{"compound": "rhombohedral Se5 Te2 Zn7", "space_group": "#160", "method": "r2SCAN", "lowest q = 0 optical phonon frequency ν_opt (minus sign if imaginary) [1/cm]": 26.68, "average lattice thermal conductivity at 300 K [W/mK]": 10.87, "κ_L perpendicular to c at 300 K [W/mK]": 11.57, "average lattice thermal conductivity of the isotopically pure crystal at 300 K [W/mK]": 11.36}
{"compound": "rhombohedral Ga2 In1 Se2", "space_group": "#160", "method": "PBEsol", "crystal density [g/cm^3]": 6.167, "⟨d_NN⟩ [Å]": 2.733, "lattice parameter a [Å]": 3.898, "lattice parameter c [Å]": 25.30, "Se-site bond length averaged over the 6 nearest neighbours [Å]": 2.780}
{"compound": "NbTa2Mo6", "space_group": "P-31m", "method": "HSE12s+SOC", "average DOS within approximately ±0.2 eV of the Fermi level [states/eV per atom]": 0.397}
{"compound": "TiV2MoO6", "space_group": "R3", "method": "PBEsol", "maximum local spin moment [μ_B]": 1.256}
{"compound": "cubic Cr1 Mo1 Ti2", "space_group": "#225", "method": "PBEsol", "remark": "not the ground state", "average DOS within approximately ±0.2 eV of the Fermi level [states/eV per atom]": 1.567, "average electron speed at the Fermi level [10⁵ m/s]": 3.406, "spin polarization ratio near the Fermi energy [%]": -35.98, "isotropic shear modulus μ (Hill approximation) [GPa]": 42.49, "Young's modulus (Voigt–Reuss–Hill average) [GPa]": 116.3, "elastic modulus C11 [GPa]": 222.2}
{"compound": "orthorhombic P2Se5 (phosphorus pentaselenide)", "space_group": "#43", "method": "LDA", "calculated band gap [eV]": 1.12}
{"compound": "tetragonal Ru4 Si3 Zr1", "space_group": "#123", "system": "on the lattice of ZrRu4Al3", "method": "PBEsol+DMFT", "calculated band gap [eV]": 0.00}
{"compound": "monoclinic As4 Ba1 Ca3 P4", "space_group": "#8", "method": "MACE-MPA-0 (machine-learned potential)", "atomic volume [Å^3/atom]": 23.7}